Calculated properties

We ran HSE06+D3(BJ) on a neutral missing gold atom (site 1 of 2) in AuGaTe2 [P1] (32 atoms per supercell) and found that its theoretical largest Eg near the Fermi energy is 0.484 eV and its theoretical E_LUMO − E_HOMO is 0.000 eV.
We ran DFT (PBEsol) on a (001)-oriented surface of La2NiS [Cmcm] (8.2 Å thin film) and found that its mean distance to the closest neighbouring atom is 2.703 Å, its distance between the top and bottom atomic planes of the slab is 6.254 Å and its minimum interatomic distance is 2.396 Å.
When a (11-20)-oriented surface of V4SnC2Se [P-6m2] (4.6 Å thin film) is calculated with rev-vdW-DF2 (remark: doubtful: it includes the strain energy of another functional's geometry), the E_surf is 2.09 J m⁻².
When a (110)-oriented surface of Cu2HgGeSe2Te2 [Fmm2] (11.9 Å thin film) is calculated with HSE06 hybrid DFT, the ionization potential is 4.98 eV.
When tellurium substituting for phosphorus (next to 4 In) in In2Ga5P3Sb4 [Cm] (substituted fraction x = 1/9) is calculated with optB88-vdW (remark: doubtful: it includes the strain energy of another functional's geometry), the energy of substitution is 0.32 eV.
We ran r2SCAN meta-GGA on Ba2CdP2 [Cmc2_1] and found that its theoretical energy gap is 1.04 eV.
We ran DFT (PBEsol) on HfSi2C3 [Imm2] (remark: without LO-TO splitting) and found that its maximum zone-center phonon frequency (no LO-TO splitting) is 790 cm-1.
When a neutral missing iron atom in FeCo3 [P4/nmm] (32-atom simulation cell, Fe-rich chemical potentials) is calculated with r2SCAN meta-GGA, the formation energy is 2.52 eV.
We ran r2SCAN meta-GGA on VSn [I4/mmm] and found that its electronic density of states near the Fermi level (within about 0.2 eV) is 0.730 states/eV per atom and its average band velocity magnitude at EF is 3.143 10⁵ m/s.
We ran r2SCAN meta-GGA on a neutral nickel antisite on the platinum site in W6PtNi [P4/mmm] (32 atoms per supercell) and found that its mean outward NN displacement Δr around the defect is -0.035 Å and its max. displacement of host atoms is 0.040 Å.
When In2GaAlSe6 [C2/c] is calculated with MACE-MPA-0 (machine-learned potential), the volume per atom is 27.5 Å³ per atom.
When copper substituting for magnesium (site 3 of 4) in Mg7NiO8 [P4/mmm] (substituted fraction x = 1/28) is calculated with r2SCAN meta-GGA (remark: doubtful), the net spin magnetic moment per cell is 7 μB and the highest spin moment of any atom is 1.683 μB.
When a neutral S vacancy (site 4 of 4) in WMo3S8 [P-6m2] (48-atom cell) is calculated with HSE06+D3(BJ), the theoretical largest Eg near the Fermi energy is 0.628 eV and the theoretical E_LUMO − E_HOMO is 0.628 eV.
We ran HSE06 hybrid DFT on a neutral Se vacancy (site 2 of 3) in W3MoSe3Te5 [Cm] (24-atom cell) and found that its theoretical largest Eg near the Fermi energy is 0.688 eV and its theoretical E_LUMO − E_HOMO is 0.688 eV.
When a neutral indium antisite on the titanium site (next to 2 In and 10 Ti) in Ti5In [P-62m] (36 atoms per supercell) is calculated with r2SCAN meta-GGA, the electronic density of states near the Fermi level (within about 0.4 eV) is 1.010 states/eV per atom.
We ran WC on Au8AgIn2 [Immm] and found that its electronic density of states near the Fermi level (within about 0.4 eV) is 0.320 states/eV per atom.
When a neutral interstitial carbon atom in Ti8Sn [I4/mmm] (27-atom simulation cell, Sn-rich chemical potentials) is calculated with HSE06 hybrid DFT (remark: doubtful: it includes the strain energy of another functional's geometry), the formation energy is -2.18 eV.
When the (010) surface of Ca2PtAu [Amm2] (7.8 Å film) is calculated with DFT (PBEsol), the work function Φ is 3.01 eV.
When tin substituting for thallium (site 1 of 2) in FrTlCl3 [Fm-3m] (substituted fraction x = 1/8) is calculated with r2SCAN meta-GGA, the lattice parameter a is 11.21 Å, the doped-site bond distance d_avg, averaged over the 6 nearest neighbours is 2.495 Å and the volume change per atom is -0.177 %.
When a (001)-oriented surface of plumbic oxide [Pnma] (5.6 Å thin film) is calculated with r2SCAN meta-GGA, the theoretical energy gap is 0.36 eV. As measured, bulk PbO2 (β, P42/mnm) has an optical gap of 1.7 eV.
We ran DFT (PBEsol) on VNi [P4/mmm] and found that its bulk modulus K is 229 GPa.
When Cu2ZnIn2SeS4 [Cm] is calculated with AM05 (remark: doubtful: it includes the strain energy of another functional's geometry), the ΔE_mix vs. Cm Cu2ZnIn2Se5 and Cm Cu2ZnIn2S5 is 8.232 meV/atom.
When the (100) surface of Y2Pd2Al [P4/mbm] (11.1 Å film) is calculated with HSE06 hybrid DFT (remark: doubtful: it includes the strain energy of another functional's geometry), the E_surf is 1.36 J m⁻².
When Mg4HgSeTe4 [I-4] is calculated with PBEsol+D3, the volume per atom is 31.5 Å³ per atom.